First-principles data

Crystal, System, Method, Remark, "Minimum segregation energy over all sites, relative to a substitutional site in bulk Al3Sc (negative if bound) [eV]"
"Al3Sc (L12, Cu3Au structure type), Σ5 (210)[001] symmetric tilt GB, Ta on Sc site", areal solute density 1/1.12 nm⁻², r2SCAN, not checked against measurements, -0.14